{"formula": "Cu3VTe2Se2", "sg": "Cmm2", "xc": "r2SCAN", "G [GPa]": 22, "modulus of elasticity in tension [GPa]": 56}